DFT results

| Crystal | Space group | System | Theory | Result | expt. |
|---|---|---|---|---|---|
| copper hafnium tantalum oxide Cu3Hf2Ta2O12 | #201 | - | r2SCAN+U | largest atomic moment 0.70 μB; magnetisation 0.00 T; lead of parallel spins over the best other order -3 meV per magnetic atom | - |
| (114)-oriented intermetallic Ta2WRe4Al surface | #139 | - | r²SCAN | surface energy 3.23 J/m² | - |
| copper magnesium oxide CuMg4O5 | #12 | - | r2SCAN+U | volume 9.4 Å³ per atom | - |
| Al5C3N | #194 | - | r2SCAN+rVV10 | density 3.09 g/cm³; energy above competing phases 46 meV/atom; cohesive energy 5.69 eV/atom | Al5C3N (P63mc): density = 3.039 g/cm³ (X-ray density, X-ray diffraction) |
| MgNiO2 | R-3m | - | r2SCAN+U | volume 9.2 Å³ per atom | - |
| Sr8Ga16S31 | P1 | - | HSE06 | volume 24.1 Å³ per atom | - |
| CaRh3Zn2 | P6/mmm | (21-30) surface | PBEsol | surface energy 1.68 J/m² | - |
| titanium niobium nitride TiNbN2 | #12 | (201)-oriented surface | r²SCAN | work function 2.81 eV | - |